Simulation summary

crystal, symmetry, case, theory, remark, result
InGaNSb, Pmn2₁, -, PET-OMat-S (machine-learned potential), without LO-TO splitting, top optical phonon 512 cm-1
Zr2V2CN3, Pm, -, r2SCAN meta-GGA, -, density 6.646 g/cm³; mean distance to the nearest neighbour 2.107 Å; lattice constant a 5.346 Å; lattice constant b 3.096 Å; lattice constant c 5.470 Å; β of the conventional cell 110.9 °
BaIrSnO₆, P312, using the BaIrGeO₆ cell parameters, MACE-MPA-0 (machine-learned potential), -, lowest optical phonon at the zone centre (negative if imaginary) 76.16 cm⁻¹
Sc₂SbS, P6̄m2, -, HSE06 hybrid DFT, -, theoretical band gap 0.00 eV
Ir4Ga4AlB, C2/m, -, PET-OMAD-S (machine-learned potential), -, energy of formation -0.40 eV/atom
Ag2SiS3, C2/c, -, PET-OMat-S (machine-learned potential), -, shear modulus (Hill average) 12.77 GPa; Young's modulus (Hill average) 35.31 GPa; Poisson's ratio (Hill average) 0.383; longitudinal speed of sound in a polycrystal 3.977 km/s; transverse speed of sound in a polycrystal 1.732 km/s; elastic Debye temperature 207.5 K
ZnCd4S2Se3, R3m, +2% biaxial strain in the (0001) plane, HSE06 hybrid DFT, -, volume 27.0 Å³/atom
Zr3TiV2C6, P3m1, -, DFT (PBEsol), -, bulk modulus 262 GPa
YAuGa, P6₃/mmc, -, DFT (PBEsol), -, volume 20.2 Å³/atom
K2NaZnF6, Fm-3m, -, rMS-RPBEl, -, energy of formation -2.25 eV/atom
LaAgO, P4/nmm, -, HISS, -, volume 21.8 Å³/atom
CuZnCl3, Cmc21, -, rVV10, -, volume 22.2 Å³/atom
HgTl₂SnI₄, C2/m, -, BLYP, doubtful: it relaxed to a cell whose proportions differ from the given one's by over 8%, mean electron mass 0.48 m_e
Ti2MoCu, P4/mmm, -, DFT (PBEsol), -, energy of formation -0.15 eV/atom
SbS₂, C2, using the AsS₂ cell parameters, DSH, -, theoretical band gap 1.16 eV
SrCaSn₂Te₃S, Pm, -, vdW-DF2, "doubtful: the cells may differ in a second way, such as a distortion that only some of them made, so their differences needn't come from the stated change", theoretical band gap 1.14 eV
YbPd₂Si₂, I4/mmm, -, r2SCAN+rVV10, doubtful: it includes the strain energy of another functional's geometry, energy of formation -0.90 eV/atom
Ba2LaBiO6, R-3, -, DFT (PBEsol), -, energy of formation -2.45 eV/atom
Rb₂TeO₂F₄, I4/m, -, DFT (PBEsol), -, lowest optical phonon at the zone centre (negative if imaginary) 67.77 cm⁻¹; mean electronic relative permittivity 2.198; long-wavelength refractive index (mean over directions) 1.483; birefringence (extraordinary less ordinary index) 0.047
Cs₂Pb₂STe₂, C2/m, -, MACE-MPA-0 (machine-learned potential), doubtful: it relaxed to a cell whose proportions differ from the given one's by over 8%, shear modulus (Hill average) 4.05 GPa; Young's modulus (Hill average) 11.01 GPa; Poisson's ratio (Hill average) 0.359; longitudinal speed of sound in a polycrystal 1.935 km/s; transverse speed of sound in a polycrystal 0.906 km/s; elastic Debye temperature 84.42 K
NaLaRuH₆, F4̄3m, +6.75% [001]/[110] shear strain, HISS, -, theoretical band gap 4.32 eV
SrZrO₂Se, P4mm, -, DD-r2SCANH, -, theoretical smallest direct gap 4.603 eV
ScTi2RuN, I4/mcm, -, r2SCAN meta-GGA, -, volume 14.3 Å³/atom
MgTiZnPt, F4̄3m, -, r2SCAN+SOC, -, energy of formation -0.63 eV/atom
Rb3AuSeS, R3c, -, DFT (PBEsol), -, volume 36.3 Å³/atom
AgAlGeSeS₃, P1, -, r2SCAN meta-GGA, -, mean distance from S to its 3 nearest neighbours 2.354 Å
Lu₃SnC, Pm3̄m, -, MS0, -, density of states within about 0.2 eV of the Fermi level 0.383 states/eV per atom
Be₂Cd₂STe₃, Pmm2, -, HISS, -, transverse speed of sound in a polycrystal 2.178 km/s; elastic Debye temperature 245.8 K
TaAl3, P4/mmm, -, DFT (PBEsol), -, bulk modulus 114 GPa
SnHfS₂Se₂, P3m1, -, TASK, -, theoretical band gap 1.28 eV
BaAuSi, Pmma, -, PET-OMAD-S (machine-learned potential), -, energy of formation -0.57 eV/atom
Ta₄Cu₂Ni, Cmmm, -, r2SCAN meta-GGA, -, volume 14.9 Å³/atom